scalar-relativistic Hartree-Fock gives an isolated pair of neutral Zn and Pt atoms (lowest electronic state found, classical scattering by the repulsive part of the potential, by centre-of-mass energy) (remark: not checked against measurements) a diffusion cross section at 100 eV of 4.60 Å², a diffusion cross section at 300 eV of 2.93 Å², a diffusion cross section at 1000 eV of 1.66 Å² and a diffusion cross section at 3000 eV of 0.937 Å².
scalar-relativistic r2SCAN predicts that the technetium–bismuth neutral-atom pair in isolation (lowest electronic state found, classical scattering by the repulsive part of the potential, by centre-of-mass energy) (remark: not checked against measurements) has a diffusion cross section at 100 eV of 5.85 Å², a diffusion cross section at 300 eV of 3.76 Å², a diffusion cross section at 1000 eV of 2.13 Å² and a diffusion cross section at 3000 eV of 1.19 Å².
scalar-relativistic CCSD(T) predicts that an isolated pair of neutral Li and Kr atoms (lowest electronic state found, classical scattering by the repulsive part of the potential, by centre-of-mass energy) (remark: not checked against measurements) has a diffusion cross section at 100 eV of 2.06 Å², a diffusion cross section at 300 eV of 0.991 Å², a diffusion cross section at 1000 eV of 0.395 Å² and a diffusion cross section at 3000 eV of 0.143 Å².
scalar-relativistic r2SCAN gives an isolated pair of neutral He and Os atoms (lowest electronic state found, classical scattering by the repulsive part of the potential, by centre-of-mass energy) (remark: not checked against measurements) a diffusion cross section at 100 eV of 1.68 Å², a diffusion cross section at 300 eV of 0.905 Å², a diffusion cross section at 1000 eV of 0.395 Å² and a diffusion cross section at 3000 eV of 0.159 Å².
scalar-relativistic CCSD(T) gives the germanium–silver neutral-atom pair in isolation (lowest electronic state found, classical scattering by the repulsive part of the potential, by centre-of-mass energy) (remark: not checked against measurements) a diffusion cross section at 100 eV of 4.41 Å² and a diffusion cross section at 300 eV of 2.87 Å².
scalar-relativistic PBE0 predicts that the boron–silver neutral-atom pair in isolation (lowest electronic state found, classical scattering by the repulsive part of the potential, by centre-of-mass energy) (remark: not checked against measurements) has a diffusion cross section at 100 eV of 2.35 Å², a diffusion cross section at 300 eV of 1.39 Å², a diffusion cross section at 1000 eV of 0.643 Å² and a diffusion cross section at 3000 eV of 0.276 Å².
scalar-relativistic LDA gives the aluminum–barium neutral-atom pair in isolation (lowest electronic state found, classical scattering by the repulsive part of the potential, by centre-of-mass energy) (remark: not checked against measurements) a diffusion cross section at 100 eV of 4.54 Å², a diffusion cross section at 300 eV of 2.50 Å², a diffusion cross section at 1000 eV of 1.23 Å² and a diffusion cross section at 3000 eV of 0.581 Å².
scalar-relativistic CCSD(T) predicts that the hydrogen–manganese neutral-atom pair in isolation (lowest electronic state found, classical scattering by the repulsive part of the potential, by centre-of-mass energy) (remark: not checked against measurements; less sure, as one determinant describes the pair poorly) has a diffusion cross section at 100 eV of 0.767 Å², a diffusion cross section at 300 eV of 0.353 Å², a diffusion cross section at 1000 eV of 0.119 Å² and a diffusion cross section at 3000 eV of 0.0335 Å².
scalar-relativistic LDA gives the scandium–iridium neutral-atom pair in isolation (lowest electronic state found, classical scattering by the repulsive part of the potential, by centre-of-mass energy) (remark: not checked against measurements) a diffusion cross section at 100 eV of 3.93 Å², a diffusion cross section at 300 eV of 2.62 Å², a diffusion cross section at 1000 eV of 1.51 Å² and a diffusion cross section at 3000 eV of 0.806 Å².
scalar-relativistic r2SCAN gives the helium–tungsten neutral-atom pair in isolation (lowest electronic state found, classical scattering by the repulsive part of the potential, by centre-of-mass energy) (remark: not checked against measurements) a diffusion cross section at 100 eV of 1.74 Å², a diffusion cross section at 300 eV of 0.905 Å², a diffusion cross section at 1000 eV of 0.389 Å² and a diffusion cross section at 3000 eV of 0.156 Å².
scalar-relativistic Hartree-Fock predicts that the carbon–tantalum neutral-atom pair in isolation (lowest electronic state found, classical scattering by the repulsive part of the potential, by centre-of-mass energy) (remark: not checked against measurements) has a diffusion cross section at 100 eV of 2.60 Å², a diffusion cross section at 300 eV of 1.57 Å², a diffusion cross section at 1000 eV of 0.782 Å² and a diffusion cross section at 3000 eV of 0.366 Å².
scalar-relativistic MP2 predicts that an isolated pair of neutral Zn and Sb atoms (lowest electronic state found, classical scattering by the repulsive part of the potential, by centre-of-mass energy) (remark: not checked against measurements) has a diffusion cross section at 100 eV of 4.42 Å² and a diffusion cross section at 300 eV of 2.86 Å².
scalar-relativistic ωB97M-V predicts that an isolated pair of neutral Zr and Lu atoms (lowest electronic state found, classical scattering by the repulsive part of the potential, by centre-of-mass energy) (remark: not checked against measurements) has a diffusion cross section at 100 eV of 4.89 Å², a diffusion cross section at 300 eV of 3.18 Å², a diffusion cross section at 1000 eV of 1.83 Å² and a diffusion cross section at 3000 eV of 1.02 Å².
scalar-relativistic r2SCAN gives the argon–barium neutral-atom pair in isolation (lowest electronic state found, classical scattering by the repulsive part of the potential, by centre-of-mass energy) (remark: not checked against measurements) a diffusion cross section at 100 eV of 5.16 Å², a diffusion cross section at 300 eV of 2.98 Å², a diffusion cross section at 1000 eV of 1.44 Å² and a diffusion cross section at 3000 eV of 0.702 Å².
scalar-relativistic r2SCAN gives an isolated pair of neutral K and Sn atoms (lowest electronic state found, classical scattering by the repulsive part of the potential, by centre-of-mass energy) (remark: not checked against measurements) a diffusion cross section at 100 eV of 4.68 Å², a diffusion cross section at 300 eV of 2.73 Å², a diffusion cross section at 1000 eV of 1.40 Å² and a diffusion cross section at 3000 eV of 0.692 Å².
scalar-relativistic LDA gives an isolated pair of neutral F and Tl atoms (lowest electronic state found, classical scattering by the repulsive part of the potential, by centre-of-mass energy) (remark: not checked against measurements) a diffusion cross section at 100 eV of 3.41 Å², a diffusion cross section at 300 eV of 2.08 Å², a diffusion cross section at 1000 eV of 1.08 Å² and a diffusion cross section at 3000 eV of 0.526 Å².
scalar-relativistic CCSD(T) gives the iron–osmium neutral-atom pair in isolation (lowest electronic state found, classical scattering by the repulsive part of the potential, by centre-of-mass energy) (remark: not checked against measurements; less sure, as one determinant describes the pair poorly) a diffusion cross section at 100 eV of 3.96 Å².
scalar-relativistic LDA predicts that an isolated pair of neutral Li and Au atoms (lowest electronic state found, classical scattering by the repulsive part of the potential, by centre-of-mass energy) (remark: not checked against measurements) has a diffusion cross section at 100 eV of 2.17 Å², a diffusion cross section at 300 eV of 1.19 Å², a diffusion cross section at 1000 eV of 0.542 Å² and a diffusion cross section at 3000 eV of 0.230 Å².
scalar-relativistic PBE0 gives a neutral Ni atom interacting with a second neutral Ni atom in vacuum (lowest electronic state found, classical scattering by the repulsive part of the potential, by centre-of-mass energy) (remark: not checked against measurements) a diffusion cross section at 100 eV of 3.24 Å², a diffusion cross section at 300 eV of 2.03 Å², a diffusion cross section at 1000 eV of 1.08 Å² and a diffusion cross section at 3000 eV of 0.572 Å².
scalar-relativistic CCSD(T) gives the germanium–indium neutral-atom pair in isolation (lowest electronic state found, classical scattering by the repulsive part of the potential, by centre-of-mass energy) (remark: not checked against measurements) a diffusion cross section at 100 eV of 4.50 Å² and a diffusion cross section at 300 eV of 2.92 Å².
scalar-relativistic PBE0 gives the germanium–rhenium neutral-atom pair in isolation (lowest electronic state found, classical scattering by the repulsive part of the potential, by centre-of-mass energy) (remark: not checked against measurements) a diffusion cross section at 100 eV of 4.62 Å², a diffusion cross section at 300 eV of 2.95 Å², a diffusion cross section at 1000 eV of 1.67 Å² and a diffusion cross section at 3000 eV of 0.945 Å².
scalar-relativistic LDA predicts that an isolated pair of neutral Ti and Bi atoms (lowest electronic state found, classical scattering by the repulsive part of the potential, by centre-of-mass energy) (remark: not checked against measurements) has a diffusion cross section at 100 eV of 4.97 Å², a diffusion cross section at 300 eV of 3.07 Å², a diffusion cross section at 1000 eV of 1.65 Å² and a diffusion cross section at 3000 eV of 0.874 Å².
scalar-relativistic CCSD(T) predicts that an isolated pair of neutral Cu and Mo atoms (lowest electronic state found, classical scattering by the repulsive part of the potential, by centre-of-mass energy) (remark: not checked against measurements; less sure, as one determinant describes the pair poorly) has a diffusion cross section at 100 eV of 3.91 Å², a diffusion cross section at 300 eV of 2.45 Å², a diffusion cross section at 1000 eV of 1.38 Å² and a diffusion cross section at 3000 eV of 0.750 Å².
scalar-relativistic Hartree-Fock gives the lithium–tantalum neutral-atom pair in isolation (lowest electronic state found, classical scattering by the repulsive part of the potential, by centre-of-mass energy) (remark: not checked against measurements) a diffusion cross section at 100 eV of 2.16 Å², a diffusion cross section at 300 eV of 1.14 Å², a diffusion cross section at 1000 eV of 0.512 Å² and a diffusion cross section at 3000 eV of 0.216 Å².